Computed values

| crystal | space group | system | theory | remark | result |
|---|---|---|---|---|---|
| trigonal BaSrZn₂SiSn | P3m1 | - | r²SCAN+SOC | - | density of electronic states g(E) within roughly 0.2 eV on either side of the Fermi level 0.234 states/eV per atom |
| cubic Laves phase LaPt₂ | - | - | vdW-DF3-opt1 | - | density of electronic states g(E) within roughly 0.2 eV on either side of the Fermi level 0.395 states/eV per atom |
| tetragonal NbCuAl intermetallic | P4/nmm | - | PBEsol | - | density of electronic states g(E) within roughly 0.2 eV on either side of the Fermi level 0.555 states/eV per atom; Hill shear modulus 49.20 GPa; VRH-averaged elastic modulus E 132.0 GPa; elastic modulus C11 174.1 GPa; elastic modulus C12 123.9 GPa; elastic modulus C13 104.8 GPa |
| LaAu2AgZn2 | P-3m1 | on the lattice of SrAu2AgZn2 | WC | - | density of electronic states g(E) within roughly 0.2 eV on either side of the Fermi level 0.555 states/eV per atom |
| tetragonal KBaAgVSe₄ | I4̄ | - | r2SCAN | - | density of electronic states g(E) within roughly 0.2 eV on either side of the Fermi level 0.319 states/eV per atom; spin polarization P close to the Fermi level 99.75 %; largest local spin magnetic moment μ_spin 1.164 μ_B |
| Hf2CoZnGe2 | P3m1 | - | r²SCAN-L | - | density of electronic states g(E) within roughly 0.2 eV on either side of the Fermi level 0.557 states/eV per atom |
| cubic Ca₃ZnO (calcium zinc oxide) | Pm3̄m | - | PBEsol | - | density of electronic states g(E) within roughly 0.2 eV on either side of the Fermi level 0.667 states/eV per atom; Hill shear modulus 34.52 GPa; VRH-averaged elastic modulus E 84.53 GPa; elastic modulus C11 85.38 GPa; elastic modulus C12 34.00 GPa; elastic modulus C44 42.07 GPa |
| cubic Pd₂AgZn intermetallic | Fm3̄m | - | LDA | - | density of electronic states g(E) within roughly 0.2 eV on either side of the Fermi level 0.185 states/eV per atom; avg. Fermi velocity vF 9.600 10⁵ m/s |
| trigonal BaScCu₂Ge₂ (barium scandium copper germanide) | P3̄m1 | at the lattice parameters of BaYCu₂Ge₂ | r2SCAN | - | density of electronic states g(E) within roughly 0.2 eV on either side of the Fermi level 0.402 states/eV per atom; direction-averaged Drude plasma frequency 3.114 eV; intraband plasma energy for polarisation parallel to the basal plane 3.389 eV; unscreened plasma frequency along c 2.473 eV; ρ0λ averaged over transport directions 24.77 10⁻¹⁶ Ω m²; in-plane ρ0 × λ (⊥ c) 22.16 10⁻¹⁶ Ω m² |
| orthorhombic YGe₃ (yttrium germanide) | Cmcm | under biaxial strain of +1.6% in the (010) plane | PBEsol | - | density of electronic states g(E) within roughly 0.2 eV on either side of the Fermi level 0.335 states/eV per atom; total energy per atom referenced to zero strain 5.275 meV atom⁻¹; direction-averaged in-plane stress σip (positive for tension) 2.532 GPa |
| tetragonal VCo₃Al₂ intermetallic | P4/mmm | uniaxial strain ε = +1.2% along [001] | PBEsol+SOC | - | density of electronic states g(E) within roughly 0.2 eV on either side of the Fermi level 0.765 states/eV per atom; largest local spin magnetic moment μ_spin 0.661 μ_B; maximum absolute site-resolved orbital moment m_orb 0.019 μ_B |
| tetragonal ZrZn₂Ge (zirconium zinc germanide) | I4/mmm | - | LDA | - | density of electronic states g(E) within roughly 0.2 eV on either side of the Fermi level 0.504 states/eV per atom; avg. Fermi velocity vF 4.726 10⁵ m/s |
| trigonal VCr₂SiC₄ | P3m1 | - | r2SCAN | - | density of electronic states g(E) within roughly 0.2 eV on either side of the Fermi level 0.376 states/eV per atom |
| orthorhombic AlRuGa intermetallic | Pmmm | - | PBEsol | - | density of electronic states g(E) within roughly 0.2 eV on either side of the Fermi level 0.359 states/eV per atom; avg. Fermi velocity vF 8.200 10⁵ m/s; Hill shear modulus 75.15 GPa; VRH-averaged elastic modulus E 192.1 GPa; direction-averaged Drude plasma frequency 6.542 eV; ρ0λ averaged over transport directions 10.09 10⁻¹⁶ Ω m² |
| tetragonal Au₃Si (gold silicide) | I4/mcm | - | HSE06 | - | density of electronic states g(E) within roughly 0.2 eV on either side of the Fermi level 0.355 states/eV per atom |
| hexagonal W₂Al intermetallic | P6₃/mmc | - | PBEsol | - | density of electronic states g(E) within roughly 0.2 eV on either side of the Fermi level 0.691 states/eV per atom; direction-averaged Drude plasma frequency 5.062 eV; intraband plasma energy for polarisation parallel to the basal plane 5.023 eV; unscreened plasma frequency along c 5.141 eV; ρ0λ averaged over transport directions 9.124 10⁻¹⁶ Ω m²; in-plane ρ0 × λ (⊥ c) 8.924 10⁻¹⁶ Ω m² |
| hexagonal Fe₃PbSn₂ intermetallic | P6/mmm | - | PBEsol | not the ground state | density of electronic states g(E) within roughly 0.2 eV on either side of the Fermi level 0.807 states/eV per atom; spin polarization P close to the Fermi level -17.35 %; Hill shear modulus 57.73 GPa; VRH-averaged elastic modulus E 147.1 GPa; elastic modulus C11 194.9 GPa; elastic modulus C12 91.49 GPa |
| Ti2V2W3 | R-3m | - | vdW-DF3-opt2 | - | density of electronic states g(E) within roughly 0.2 eV on either side of the Fermi level 1.419 states/eV per atom |
| tetragonal AgNi₂Ga intermetallic | P4/mmm | at the lattice parameters of PdNi₂Ga | WC | - | density of electronic states g(E) within roughly 0.2 eV on either side of the Fermi level 0.362 states/eV per atom; avg. Fermi velocity vF 3.097 10⁵ m/s; largest local spin magnetic moment μ_spin 0.000 μ_B |
| orthorhombic YScB₄ (yttrium scandium boride) | Immm | - | MS2 | - | density of electronic states g(E) within roughly 0.2 eV on either side of the Fermi level 0.308 states/eV per atom |
| tetragonal VNiGa intermetallic | I4mm | - | HSE06 | - | density of electronic states g(E) within roughly 0.2 eV on either side of the Fermi level 0.484 states/eV per atom; avg. Fermi velocity vF 3.731 10⁵ m/s |
| tetragonal CaRh₂InSi (calcium rhodium indium silicide) | I4mm | under an applied pressure of 5 GPa | PBEsol | - | density of electronic states g(E) within roughly 0.2 eV on either side of the Fermi level 0.411 states/eV per atom |
| tetragonal MgFeO₂ (magnesium iron oxide) | I4₁/amd | - | OFR2 | - | density of electronic states g(E) within roughly 0.2 eV on either side of the Fermi level 0.370 states/eV per atom; spin polarization P close to the Fermi level -96.11 %; largest local spin magnetic moment μ_spin 3.579 μ_B |
| HfZr3C | Pm-3m | on the lattice of HfZr3O | PBEsol | - | density of electronic states g(E) within roughly 0.2 eV on either side of the Fermi level 1.027 states/eV per atom |
| AgCu2I4 | P-42m | +2.4% biaxial strain in the (001) plane, other dimensions held | r²SCAN+SOC | - | density of electronic states g(E) within roughly 0.2 eV on either side of the Fermi level 0.724 states/eV per atom |
| cubic NiSi (nickel silicide) | P2₁3 | at the lattice parameters of NiGe | TPSS | doubtful: the average over energy may be far from the value at the Fermi level itself, and can even change the other way | density of electronic states g(E) within roughly 0.2 eV on either side of the Fermi level 0.395 states/eV per atom |
| TaAuPtPd | I-4m2 | - | LDA | - | density of electronic states g(E) within roughly 0.2 eV on either side of the Fermi level 0.716 states/eV per atom; avg. Fermi velocity vF 2.991 10⁵ m/s |
| tetragonal MnRh₂Al₃ intermetallic | P4/mmm | under biaxial strain of +1% in the (110) plane | TPSS | - | density of electronic states g(E) within roughly 0.2 eV on either side of the Fermi level 0.310 states/eV per atom; spin polarization P close to the Fermi level 0.32 %; largest local spin magnetic moment μ_spin 2.427 μ_B |
| hexagonal Mg₃Y₃PdSi₂ (magnesium yttrium palladium silicide) | P6̄2m | - | GAM | - | density of electronic states g(E) within roughly 0.2 eV on either side of the Fermi level 0.393 states/eV per atom |
| orthorhombic TaNbCN | Pmma | - | LDA | - | density of electronic states g(E) within roughly 0.2 eV on either side of the Fermi level 0.442 states/eV per atom |
| tetragonal PdRh₂Zn intermetallic | I4̄m2 | - | SCAN+rVV10 | - | density of electronic states g(E) within roughly 0.2 eV on either side of the Fermi level 0.894 states/eV per atom; avg. Fermi velocity vF 2.419 10⁵ m/s |
| trigonal Ru₂TaNbN₄ (ruthenium tantalum niobium nitride) | P3m1 | - | HSE06 | - | density of electronic states g(E) within roughly 0.2 eV on either side of the Fermi level 0.333 states/eV per atom |